Calculations on MnAuZn2 (space group I-4m2) with r2SCAN yield a bulk modulus B of 112 GPa.

Calculations on Sr6ScAl(BO3)6 (space group R-3) with GW (G₀W₀@r2SCAN) yield a calculated smallest direct gap of 8.22 eV, a QP weight at the VBM of 0.80, a Z_CBM of 0.86, a calculated fundamental gap including spin–orbit effects of 8.17 eV and a calculated direct band gap with SOC of 8.21 eV.